Formula  Symmetry  Theory  Result
In2AlP3  I-4m2  PBE  average volume per atom 24.4 Å³/atom
C2NbTaV  R3m  LDA  DOS within ~0.2 eV of EF 0.401 states/eV per atom